Simulation summary

Calculations on NiZn3 (I4/mmm) with GGA-PBEsol yield a density of states within about 0.2 eV of the Fermi level of 0.284 states/eV per atom and a mean Fermi velocity of 8.033 10⁵ m/s.
With MS0, we obtain for HfNbF6 (Fm-3m) (remark: doubtful: a missing or small moment may come from starting with too little spin, or none) a density of states within about 0.2 eV of the Fermi level of 1.327 states/eV per atom.
Calculations on Fe3Zn (R-3m) with PET-OMat-S (machine-learned potential) yield a volume of 11 Å³ per atom.
Calculations on V2WC2 (Cmc21) with r²SCAN yield a refractive index at 589 nm of 3.173 and a refractive index at 193 nm of 2.350.
With r²SCAN, we obtain for MgGa2GeN4 (Pmm2) a shear modulus (Hill average) of 95.85 GPa, a Young's modulus (Hill average) of 242.3 GPa, a Poisson's ratio (Hill average) of 0.264, a longitudinal speed of sound in a polycrystal of 7.578 km/s and a transverse speed of sound in a polycrystal of 4.290 km/s.
Calculations on Ag2SiS3 (P21/c) (+3% uniaxial strain along [010]) with CHGNet 0.3.0 (machine-learned potential) yield a volume of 22 Å³ per atom.
With HSE, we obtain for BaCa2Ag3O6 (C2/m) a density of states within about 0.4 eV of the Fermi level of 0.126 states/eV per atom.
Calculations on Ni2AuAgIn2 (Amm2) with r²SCAN yield a lattice constant a of 4.372 Å, a lattice constant b of 5.644 Å, a lattice constant c of 8.865 Å, a density of 9.896 g/cm³ and a mean distance to the nearest neighbour of 2.593 Å.
With r2SCAN-L, we obtain for Ru2CoPt4Cu (P4/mmm) ((001) in-plane biaxial strain of -1.5%) a magnetic moment of 0.5 μB per atom.
Calculations on La2NiCuGe4 (Amm2) with SevenNet-0 (machine-learned potential) yield a formation energy of -0.7 eV per atom.
Calculations on Ag2PbSiO4 (I-4) (at a pressure of 8 GPa) with GGA-PBEsol yield a volume of 13 Å³ per atom.
Calculations on Cd2Hg4Se3S3 (P1) ((010) in-plane biaxial strain of +1%) with r²SCAN yield a volume of 28 Å³ per atom.